crystal, symmetry, case, theory, result
AuV8Ta3, P3m1, "Sc-on-Ta substitution (Sc_Ta) (next to 3 Au, 1 Ta and 12 V), doped with 11.1% scandium", PBEsol, average DOS within approximately ±0.4 eV of the Fermi level 1.010 states/eV per atom
CaMgNi2In4, Amm2, "(010) surface, 8.4 Å film", HSE06, average DOS within approximately ±0.2 eV of the Fermi level 0.425 states/eV per atom